DFT results

formula, symmetry, case, method, remark, workfunction [eV]
VIr3, Pm-3m, "(311) surface, 5.7 Å film", HSE12s, -, 4.71
Heusler AlRh2Mn, -, "(1 1 0) surface, 4.2 Å thick layer", HSE, -, 4.58
RuMnLaP2, I-4m2, "(1 0 0) surface, 6.0 Å thick layer", HSE, doubtful, 3.56
Zn2NbMg, P4/mmm, "(1 1 0) surface, 6.2 Å thick layer", LDA, -, 4.12
Zr2Pt2Ga, C2/c, "(100) surface, 17.7 Å film", MS-PBEl, -, 3.74
Rh4Cr3, C2/m, "(0 0 1) surface, 11.6 Å thick layer", GGA-PBEsol, -, 4.29
ZnMg2N2, C2/m, "(1 0 0) surface, 4.6 Å thick layer", rev-vdW-DF2, -, 4.18
MoWTa3, C2/m, "(0 0 1) surface, 11.1 Å thick layer", GGA-PBEsol, -, 4.15
BaAgSn, P213, "(001) surface, 14.5 Å film", r²SCAN, -, 3.28
IrRuBaAs2, -, "film with its surfaces parallel to the (100) planes, approx. thickness 8 Å, Co instead of the outermost Ru", HSE, doubtful, 3.53
RhPdAs, -, "(10-10) film, about 11 Å thick (on the ordered crystal's own axes)", HISS, -, 4.79
Sc6Te2Se, C2/m, "(010) surface, 7.6 Å film", r²SCAN+SOC, -, 3.07
Cu5Sb, -, "(010) film, about 8 Å thick", r²SCAN, -, 4.41
InRh2Ba, P6_3/mmc, "(10-10) surface, 8.0 Å thick layer", r²SCAN+D3(BJ)-ATM, -, 2.97
AgPdSc2, Fm-3m, "(1 1 0) surface, 9.4 Å thick layer", r²SCAN+rVV10+SOC, -, 3.60
Zn3Ag3Mg, -, "film with its surfaces parallel to the (0001) planes, ~9 Å thick, indexed on the ordered crystal's axes", optPBE-vdW, -, 4.58